RPBE//rev-vdW-DF2 gives Co(CO)$_{4}$* dissociation to Co(CO)$_{3}$* and CO* on the Si-terminated CoSi$_{2}$(111) surface at a precoverage of 8.1 H nm⁻² (cell cross-section 1.12 nm^2) (remark: the layer has a lower arrangement that the search missed) an E$_{TS}$ − E$_{IS}$, with the adsorbed reactant as initial state of 0.51 eV and an E$_{a}$,app (from the gas-phase reactant) of 0.00 eV.

PBEsol ΔSCF on HSE06 geometries gives an O atom (bonded to 2 Si at 1.62 to 1.66 Å with an angle of 136°; 3.8 Å from the defect's centre; 0.2 Å into the amorphous SiO2 from the interface) at interstitial H (charge -1; 1.3 Å into the amorphous SiO2 from the interface) in a stack of SiO$_{2}$ film on the Si(110) substrate (remark: atoms' shifts narrowly missed their lab check; one small model of the interface) an O 1s core-level shift relative to the same atom in the defect-free structure of -0.19 eV, an initial-state component of the O 1s CLS vs. the same atom in the defect-free cell of -0.17 eV and a final-state contribution to the O 1s core-level shift relative to the same atom without the defect of -0.02 eV.

LAK on r²SCAN geometries predicts that a Ga atom (bonded to 5 O; 3.64 Å from the defect) at an O vacancy (charge 0; the missing O was bonded to 1 Ga and 2 Zn; nearest metals Ga at 1.5 Å, Zn at 1.5 Å, Zn at 2.1 Å, Ga at 3.2 Å and Zn at 3.4 Å) in amorphous gallium zinc oxide with an atomic Ga:Zn ratio of 1:2 (remark: such values missed their lab check; a learned potential made the glass; the sign means little, as η is near 1) has a ⁷¹Ga quadrupole coupling C_Q (eQV_zz/h) of -9.1 MHz.

LDA on r²SCAN+rVV10 geometries predicts that a free-standing ZrO$_{2}$ slab (parent phase: antipolar orthorhombic Pbca, orientation: (001), cation layers: 6) (indexed using lattice parameters 10.1, 5.3 and 5.1 Å, applied biaxial strain of -3%, nothing adsorbed) (remark: not checked against measurements; it may have no barrier to the lower form; only metastable) has a γ$_{surf}$ (mean of both faces, relative to the equally strained crystal) of 1.95 J/m^2, an energy with respect to strain-free monoclinic bulk (P21/c) of 569.2 meV per cation and a magnitude of the vacuum potential step across the slab of 0.00 eV.

rev-vdW-DF2 predicts that the band of the symmetric N-H stretch of weakly hydrogen-bonded NH2 bonded to Hf and Si (one mode per cell) at the reacting site before the step N-HfCl2(NH2)* + NH3 → N-HfCl(NH2)2* + HCl (earlier: HfCl4 binds at N-H and loses Cl as HCl, then NH3 replaces the grafted group's Cl with NH2, releasing HCl) on NH$_{2}$/NH-terminated β-Si$_{3}$N$_{4}$(0001) (6.0 NH$_{2}$ nm⁻², 6.0 NH nm⁻²) (supercell cross-section 1.5 nm²) (remark: not checked against measurements) has a per-cell infrared absorption intensity for light polarized normal to the surface of 0.7 km/mol.

r²SCAN+rVV10 predicts that the reaction O-H* + SiH2Me2 → O-SiHMe2* + H2 (first ligand exchange) on α-cristobalite SiO$_{2}$(101) surface with 4.9 single silanol groups/nm² (slab area 1.63 nm² per cell) has an E$_{HOMO}$ (slab, vs. vacuum, before reaction) of -8.31 eV, a lowest unoccupied eigenvalue of the slab prior to the step (E$_{vac}$ = 0) of -1.59 eV and a change in outward dipole moment per cell from the initial surface to the transition state of 0.19 e Å.

DFT-r2SCAN predicts that Mn substituting for Co at the coincidence interface of Si-terminated CoSi2(111) with N-terminated wurtzite AlN(000-1) (most open Co site, solute density 1/1.10 nm⁻², coincidence cell 9:13, twist 13.9°, ε(AlN) = 0.7%, 0.7%) (remark: not checked against measurements; an idealized interface, with no sites tried inside the AlN) has an energy change on moving the solute from a substitutional site in bulk CoSi$_{2}$ to the segregation site of -0.63 eV.

DFT-PBEsol predicts that the solute Pb on the (111) surface of Cu (Fm-3m) (unreconstructed, with the A step (close-packed, with a square microfacet), on the vicinal (557) surface with terraces 12.4 Å wide, one Pb per 7.6 Å of step, with Pb in place of a top-layer Cu atom in the terrace's middle) (remark: converged only to about 0.04 eV) has a WF shift vs. the pristine surface of -0.20 eV.

HSE06 on r²SCAN geometries gives an O atom (bonded to 2 In and 1 Ga; 2.92 Å from the defect) at interstitial H (charge +1; as a hydroxyl; nearest metals Ga at 2.4 Å, Zn at 2.5 Å, Ga at 2.7 Å, Zn at 2.8 Å and In at 2.9 Å) in non-crystalline In–Ga–Zn oxide with [In]:[Ga]:[Zn] = 1:1:2 (remark: such values missed their lab check; a learned potential made the glass) a NQCC C_Q for ¹⁷O of 5.05 MHz.

HSE06 on r²SCAN geometries gives an In atom (neighbours O at 2.05, 2.13, 2.14, 2.17 and 2.26 Å; nearest metal Zn at 3.18 Å; 2.47 Å from the defect) at interstitial H (charge +1; as a hydroxyl; nearest metals In at 2.5 Å, In at 2.5 Å, In at 2.6 Å, In at 2.7 Å and In at 3.5 Å) in amorphous In-Zn oxide (In:Zn = 1:2) (remark: such values missed their lab check, which had only other elements; a learned potential made the glass; includes a lasting rearrangement of the glass) a QCC C_Q for In-115 of 128 MHz and an asymmetry parameter η of the electric field gradient tensor of 0.78.

r²SCAN on HSE06 geometries gives Sc on Mg's site next to interstitial H in MgO (Fm-3m) (charge +1, spin 1/2, about C3v symmetry, nucleus: Mg with 6 O at 2.06 to 2.14 Å, 3.62 Å from the atom with the most spin, mean of 6 alike) (remark: this charge is never the stable one; the isotropic part lacks core polarization) an A$_{iso}$(²⁵Mg) of -0.81 MHz and an anisotropic ²⁵Mg hyperfine coupling constant b (A∥ = a + 2b) of -0.15 MHz.

PBEsol ΔSCF on r²SCAN+rVV10 geometries gives a Si atom (in Cl3Si; bonded to 3 Cl, and to Pt of the surface) of reacted SiHCl3 (split into Cl3Si (on Pt) and H (on Pt)) on bare Pt(111) (coverage 0.94 per nm²) (remark: its lab check passed, but had no case like this; other products may be lower) a BE(Si 2p3/2) relative to the Fermi edge with single-line experimental calibration of 101.35 eV.

B3LYP-D4/C-PCM with no outer waters predicts that the monoanion [Ag(NO$_{3}$)(OH)]⁻ in water solution (linear, singlet, ligand bound by 1 O; ligand, in any protonation state: nitrate) has an Ag–O(ligand) distance of 2.167 Å and an Ag–O(hydroxide) bond distance of 2.078 Å.

RPBE + transition-state theory with a kT/h prefactor predicts that regular Si–O bond near the interface between amorphous SiO$_{2}$ and amorphous HfO$_{2}$ on top of it (1.3 Å into the amorphous SiO2 from interface 1, total charge 0, reaction: among the atoms of Si-O + HCl, a step that breaks Cl-H and forms O-H and Si-Cl) (remark: one path at one site in one model; a more direct path may be much lower; more than one step, with one saddle converged; not checked against measurements) has a log10 of the ZPE-corrected forward rate constant in s⁻¹ at 125 °C of -20.6 and a log10 of the ZPE-corrected forward rate constant in s⁻¹ at 400 °C of -6.7.

r²SCAN+rVV10 gives an O vacancy near the interface between amorphous Al$_{2}$O$_{3}$ and monolayer MoS$_{2}$, Al$_{2}$O$_{3}$ on top (Al$_{2}$O$_{3}$ (amorphous), 3.7 Å in from interface 1, site with aluminum coordination 3, μ$_{e}$ at the valence band top of MoS$_{2}$ (monolayer), energy referred to O$_{2}$ molecules) (remark: one site in one model; not converged with the cell's size; not checked against measurements) an E^f (q = +1) of 4.85 eV.

DFT-r2SCAN gives H interstitial in amorphous In-W-O (In:W = 14:1) (E$_{F}$ at CBM, ½H$_{2}$ as reference state, 156-atom structure no. 2) (remark: a learned potential made the glass; not checked against measurements; the trap may ionise in a larger cell; includes a lasting rearrangement of the glass) a minimum formation energy across sites in the -1 charge state (O–H configuration with two electrons trapped nearby) of 0.27 eV.

DFT-HSE06 gives HfO$_{2}$/GaAs(110) with As_Ga near the interface (7.1 Å into GaAs from interface 2, lower (110) face of GaAs against HfO$_{2}$, site bonded to 4 As) (remark: one site in one model; one charge is only metastable; this method missed its lab check) a (0/-2) charge transition level above the a-HfO$_{2}$ VBM of 4.65 eV, a conduction band minimum of amorphous HfO$_{2}$ minus the (0/-2) charge transition level of 0.91 eV, a trap energy E$_{T}$ − E$_{V}$ for the -1/-2 transition, with respect to the GaAs valence band of 1.35 eV, an E$_{C}$ − E$_{t}$ (-1/-2, GaAs) of -0.10 eV, a (-1/-2) charge transition level above the a-HfO$_{2}$ VBM of 4.54 eV and a conduction band minimum of amorphous HfO$_{2}$ minus the (-1/-2) charge transition level of 1.01 eV.

HSE06+D3(BJ)//r²SCAN+rVV10 gives a 2-atom Sn cluster on 4H-SiC(0001), with one H on each top Si atom (lowest form found, unreacted with the surface) (remark: the same calculation in r2SCAN+rVV10 missed its lab check) a cluster binding energy per atom vs. separated adatoms on the surface (positive = bound) of 0.90 eV, a single-atom removal energy, referenced to an isolated adatom on the surface of 1.79 eV and a cohesive energy per atom of the adsorbed cluster, including its bonding to the surface, vs. free atoms (positive = bound) of 1.55 eV.

LAK on r²SCAN geometries predicts that a Zn atom (bonded to 4 O; 2.37 Å from the defect) (the higher in coupling of 2 such) at interstitial H (charge -1; as H on metal; nearest metals Zn at 1.6 Å, Zn at 2.4 Å, Zn at 2.4 Å, Zn at 2.7 Å and Zn at 3.2 Å) in amorphous In-Zn oxide (In:Zn = 1:3) (remark: such values missed their lab check; a learned potential made the glass; usually not the lowest form at this charge; includes a lasting rearrangement of the glass; the sign means little, as η is near 1) has a ⁶⁷Zn NMR quadrupolar coupling parameter C_Q of 24.1 MHz.

HSE06 on r²SCAN geometries predicts that an O atom (bonded to 1 In, 1 Ga and 1 Zn; 3.22 Å from the defect) at interstitial H (charge -1; as H on metal; nearest metals Ga at 1.6 Å, Ga at 2.7 Å, Zn at 2.7 Å, Zn at 3.0 Å and Zn at 3.3 Å) in amorphous In-Ga-Zn oxide (In:Ga:Zn = 1:2:1) (remark: such values missed their lab check; a learned potential made the glass; usually not the lowest form at this charge; the sign means little, as η is near 1) has a NQCC C_Q for ¹⁷O of 5.43 MHz.

optB88-vdW//rev-vdW-DF2 gives the reaction CH3C(CH)NC(CH2)NC(CH2)CH3* → CH3C(CH)NC(CH2)NC(CH2)CH2* + H* on Al/Cu-terminated η2-CuAl(001) (axes b < c < a) (remark: the same calculation in rev-vdW-DF2 missed its lab check) an E$_{TS}$ − E$_{IS}$, with the adsorbed reactant as initial state of 1.05 eV.

DFT-HSE06 predicts that C on O's site next to Mg on Hf's site in monoclinic HfO2 (P21/c) (charge +1, spin 1/2, on the O site with 3 Hf at a mean 2.08 Å, about C1 symmetry, nucleus: O with 1 C at 1.43 Å, 2 Hf at 2.19 to 2.21 Å and 1 Mg at 2.46 Å, 1.43 Å from the atom with the most spin) has an isotropic ¹⁷O HFCC of -12.6 MHz, a ¹⁷O anisotropic HFCC A$_{aniso}$ (A∥ = A$_{iso}$ + 2A_aniso) of -17.2 MHz, a ¹⁷O C$_{Q}$ of -7.30 MHz, a η$_{Q}$ of 0.40, an integrated spin magnetization in the atom's Voronoi volume of 0.097 electrons and a PAW-sphere s spin population of the atom of 0.002 electrons.

DFT-r2SCAN gives CW (P$\bar{6}$m2) (WC prototype, relaxed (0001)[1$\bar{1}$00] shear at constant hydrostatic pressure P = −2 GPa, stress and strain referenced to the unsheared state at that pressure) an enthalpy of deformation (1.4% strain in shear) of 2.0 meV per atom, an enthalpy of deformation (3.5% strain in shear) of 12.4 meV per atom, an enthalpy of deformation (7% strain in shear) of 49.1 meV per atom, an enthalpy of deformation (10.5% strain in shear) of 107.4 meV per atom, an enthalpy of deformation (12.2% strain in shear) of 143.2 meV per atom and an enthalpy of deformation (14% strain in shear) of 181.9 meV per atom.

r²SCAN+rVV10//rev-vdW-DF2 gives the reaction SiCl* → Cl* + Si* on Ni-terminated δ-Ni2Si(100) (axes b < a < c) precovered with 15.3 Si per nm² (cell cross-section 1.05 nm^2) (remark: the same calculation in rev-vdW-DF2 missed its lab check on clean surfaces' barriers; the surface itself rearranges; the barrier may be too high, as the path starts above the reactants' lowest state) an E$_{TS}$ − E$_{IS}$, with the adsorbed reactant as initial state of 1.05 eV.

r²SCAN+rVV10 gives a bilayer of α-In2Se3-type Al2Te3 (fourfold side up) on α-In2Se3-type Al2Te3 (fourfold side down) sliding from AbBcA BaCcB to AbBcA CbAaC stacking (sites lettered from the bottom, anions in capitals) (remark: not checked against measurements) a shear DW energy (FK model) of 0.738 eV/nm, a FK-model line energy of a tensile stacking boundary of 1.282 eV/nm and a width of a tensile domain wall in the Frenkel–Kontorova model of 7.58 nm.

DFT-r2SCAN predicts that the (Mg$_\text{Al}$–Y$_\text{Al}$) defect complex in wurtzite AlN (defect charge of -1) (remark: such values missed their lab check, which had only other elements) has an initial-state ΔE$_{B}$(Al 2p) w.r.t. perfect crystal (avg. of 2 atoms at r = 2.8 Å from defect center, lower-valued of 2 site types at this r) of -0.71 eV, an initial-state Al 2p core-level binding energy shift relative to the pristine crystal for an atom 2.8 Å from the defect center (higher value of 2 inequivalent site types at that distance) of -0.65 eV, an initial-state shift in Al 2p core-electron binding energy (ΔCEBE) from its perfect-crystal value, for a single atom 3.7 Å from the defect center of -0.26 eV, an Al 2p core-electron binding energy shift ΔCEBE referenced to defect-free bulk (initial-state model, mean of 2 atoms at a distance of 4.1 Å from the defect centre) of -0.62 eV and an Al 2p core-electron binding energy shift ΔCEBE referenced to defect-free bulk (initial-state model, mean of 2 atoms at a distance of 4.3 Å from the defect centre) of -0.56 eV.

HSE06 on r²SCAN geometries gives a Ga atom (neighbours O at 1.88, 1.92, 2.00, 2.01 and 2.03 Å; nearest metal Ga at 2.85 Å; 4.36 Å from the defect) at an O vacancy with two H 2.3 and 2.4 Å away (charge +1; as H2; the missing O was bonded to 3 Ga; the metals nearest to the vacant site are Ga at 1.7 Å, Ga at 2.6 Å, Ga at 2.8 Å, Ga at 2.9 Å and Ga at 3.4 Å) in amorphous gallium zinc oxide with an atomic Ga:Zn ratio of 5:1 (remark: a learned potential made the glass; this form is never the stable one in HSE06) an integrated s spin density within the atom's PAW sphere of 0.004 electrons, a spin-up minus spin-down p occupancy of the atom's PAW sphere of 0.003 electrons and a local d spin magnetization in the PAW sphere of 0.001 electrons.

LAK on r²SCAN geometries gives an O atom (bonded to 1 In and 2 Ga at 1.85 to 2.09 Å) in non-crystalline In–Ga–Zn oxide with [In]:[Ga]:[Zn] = 3:2:1 (non-defective cell, melt-quench realization 8) (remark: such values missed their lab check; a learned potential made the glass) a NQCC C_Q for ¹⁷O of 4.42 MHz.

DFT-r2SCAN gives interstitial F in VC (Fm-3m) (F takes a site of C and pushes that atom out, under 1 bar each of HF and H2, if no compound forms) (remark: not checked against measurements; run without spin, though r2SCAN would give the crystal moments) a base-10 logarithm of the solid solubility of fluorine at 100 °C in atoms per matrix atom of -39.7, a base-10 logarithm of the solid solubility of fluorine at 400 °C in atoms per matrix atom of -23.7 and a base-10 logarithm of the solid solubility of fluorine at 800 °C in atoms per matrix atom of -16.2.

PBEsol ΔSCF on r²SCAN geometries gives the (Cl$_\text{S}$–Nb$_\text{Mo}$) defect complex in molybdenite (MoS$_{2}$) (P6$_{3}$/mmc) (2H polytype, at the measured lattice, charge 0, atom: Mo with 5 S at 2.39 to 2.40 Å and 1 Cl at 2.47 Å, 2.5 Å from the defect) (remark: such values missed their lab check, which had only other elements) an E$_{B}$(Mo 3d) − E$_{B}$(Mo 3d, perfect crystal) of 0.11 eV.

ωB97M-V//ωB97X-D3(BJ) gives the bimolecular gas-phase insertion step SiF$_{2}$ + SiCl(CH$_{3}$)$_{3}$ → CH$_{3}$SiCl(CH$_{3}$)SiF$_{2}$CH$_{3}$ (remark: this method missed its lab check on activation energies) a singlet TS enthalpy relative to isolated reactants (T = 298 K) of 153.9 kJ mol⁻¹.

harmonic transition-state theory on rev-vdW-DF2 gives the surface reaction Rh(CH$_{2}$CHCH$_{2}$)$_{3}$_ads → Rh(CH$_{2}$CHCH$_{2}$)$_{2}$(CH$_{2}$CHCH)_ads + H_ads on Rh(211) with 11.2 × 10¹⁴ cm⁻² of preadsorbed H (cell cross-section 1.78 nm^2) (remark: this method missed its lab check on clean surfaces' barriers; only an estimate, as no saddle converged; may be too fast, as any rise to the separated fragments isn't counted) a log10(k$_{1}$/s⁻¹), forward step, T = 200 °C of 12.4, a log10(k$_{1}$/s⁻¹), forward step, T = 300 °C of 12.6 and a log10(k$_{1}$/s⁻¹), forward step, T = 400 °C of 12.8.